amorphous phase of InGaZnO4 (270 K/ps quench), In atom (bonded to 4 O; 3.61 Å from the defect) at an O vacancy holding one H (charge +1; as H on metal; the missing O was bonded to 2 In and 2 Zn; nearest metals Zn at 2.0 Å, Zn at 2.0 Å, In at 2.1 Å, Zn at 3.2 Å and Ga at 3.3 Å) / HSE06 on r2SCAN geometries (remark: such values missed their lab check, which had only other elements; a learned potential made the glass; includes a lasting rearrangement of the glass) / nuclear quadrupole interaction constant C_Q(¹¹⁵In): 162 MHz
bare β-Si3N4(0001), O atom (bonded to C, and to Si of the surface; accepting an H bond from O) of intact adsorbed acetylacetone (enol), coverage 0.67 per nm² / HSE06 ΔSCF on r2SCAN+rVV10 geometries (remark: not checked against measurements; the surface is metastable, as it has a lower form; at best metastable, as a reacted form is lower) / shift in oxygen 1s binding energy from that of oxygen bonded to carbon in acetylacetone vapor: 0.87 eV
zinc blende Si0.5Ge0.5, boron-vacancy pair (BSi–VGe), ordered compound, not a random alloy, M_tot(q = -1) = 0 μB, M_tot(q = -2) = 1 μB / r²SCAN (remark: the same atoms are lower as another defect; the spin is unsure; the pair isn't bound at some charges; one charge would lose its carrier to a band) / generalized coordinate change ΔQ, charge states -1/-2: 4.75 amu^½ Å / maximum displacement of any atom between the q = -1 and q = -2 geometries: 0.44 Å
Mo(110) (clean surface), tricarbonyl(cycloheptatriene)molybdenum adsorbed on a full inhibitor layer of trimethoxy(propyl)silane (bound by Si(nPr)(OMe)3 → SiC5H13O2* + CH2O* + ½ H2; 2.0 per nm²), 1.54 nm² surface unit cell / transition-state theory on rev-vdW-DF2//r2SCAN+rVV10 (remark: not checked against measurements; it binds more strongly between the inhibitors; with estimated vibrations) / Arrhenius desorption activation energy of the intact molecule at 250 °C: 0.54 eV / log10(k_des/s⁻¹) for molecular desorption at 150 °C: 11.4 / log10(k_des/s⁻¹) for molecular desorption at 250 °C: 12.7
dried amorphous SiO2 surface exposing strained Si sites (free OH density 1.4 nm⁻²), GeCl4 adsorbed, 1.45 nm² slab cell, gas phase at 10 Pa / transition-state theory on rev-vdW-DF2//r2SCAN+rVV10 (remark: not checked against measurements; one patch of a glass that a learned potential made; the slab has a lower form) / log₁₀ of the equilibrium fractional surface coverage of the undissociated molecule at 250 °C, reactions excluded: -8.2
α-AlF3(01-12) at the pentacoordinated surface site, reaction AlH* + F* + SiH4(g) → AlH2* + SiH3F(g) at a top Al atom (originally bonded to 5 F), surface unit cell of 1.92 nm² / ωB97M-V//r2SCAN+rVV10 (remark: not checked against measurements; a state may be metastable) / ΔE of ligand uptake: 1.15 eV
TiSi2(111) surface reaction SiH4* → SiH3* + H* (C54 structure, Si-terminated slab, 10.3 at./nm² of preadsorbed Cl), 1.36 nm² surface supercell / harmonic transition-state theory on r2SCAN+rVV10//rev-vdW-DF2 (remark: the same calculation in rev-vdW-DF2 missed its lab check on clean surfaces' barriers; the layer has a lower arrangement that the search missed; the surface itself rearranges; counts from the reactant's rearranged layer; the top may be too high, as its layer is in a higher form than the reactant's; may include a further rebuilding of the surface) / log10 of the reactive uptake coefficient at 300 °C, excluding site blocking by the layer: -9.7
Si(001)-2×1 with adsorbed H on all spectator sites, band of the rock of GeH3 bonded to Ge (mixed with the rock of GeH3 bonded to Si; 2 modes per cell) at the reacting site after the step Ge2H6(g) → GeH3* + GeH3* (at neighbouring atoms of two dimers in one row (bare Si and bare Ge)), 2.4 nm² supercell / rev-vdW-DF2 (remark: the product may have lower forms) / ω_harm (intensity-weighted mean): 446 cm⁻¹
SiGe (F-43m) with In on 0.926% of the Si sites (2.2×10²⁰ cm⁻³), ordered alloy, periodic array of neutral dopants, at the undoped r2SCAN lattice, no spin-orbit coupling / LAK on r2SCAN geometries (remark: not checked against measurements) / shift of the lowest VBM sublevel (doped − undoped): -0.384 eV / Bloch spectral weight of the lowest level of the split VBM: 10 % / shift of the second-lowest VBM sublevel (doped − undoped): 0.077 eV / Bloch spectral weight of the second level of the split VBM in order of increasing energy: 89 %
amorphous In-Ga-Zn oxide (In:Ga:Zn = 1:3:2), 12 non-hydroxyl O atoms (those within 4 Å of the defect) at interstitial H (charge -1; as a hydroxyl; nearest metals Zn at 2.4 Å, In at 2.7 Å, Ga at 2.7 Å, Zn at 2.7 Å and In at 2.8 Å) / r²SCAN (remark: not checked against measurements; a learned potential made the glass; metals trap two of the electrons, and in HSE06 such forms are almost never as stable as charge +1; includes a lasting rearrangement of the glass; without the cell's charged background, about 0.2 eV higher per unit of positive charge) / initial-state ⟨EB(defect) − EB(no defect)⟩ for the O 1s level of the same atoms: -0.16 eV
the intermediate in the aqueous cleavage of the Si-O bond of Si(OH)F2-OSiH3 (a cluster model of SiO2) by F⁻, 1 further explicit water, etchant at 1 mol/L, associative path; at this point: adduct / ωB97M-V/SMD//B3LYP-D4 / bond order (Wiberg) of the Si–O linkage to the departing fragment: 0.65 / central Si atomic charge (IAO): 2.00 e / net atomic charge of the leaving O from IAO population analysis: -1.01 e
GaP (F-43m), As on P's site at the intrinsic stacking fault on (111), charge 0, relative to its site in the bulk / r2SCAN (VASP) (remark: not checked against measurements) / relative defect energy ΔE at a hexagonal (h) site 0.4 Å from the fault mid-plane towards the anion-polar face: -0.011 eV / E_seg (hexagonal stacking, 2.8 Å from the fault midplane toward the cation face): -0.010 eV / site energy E_site in cubic (ABC) stacking at a distance of 3.6 Å from the central plane of the fault in the anion-face direction: -0.001 eV / E_seg (cubic stacking, 5.9 Å from the fault midplane toward the cation face): 0.000 eV / site energy E_site in cubic (ABC) stacking at a distance of 9.9 Å from the central plane of the fault in the anion-face direction: 0.000 eV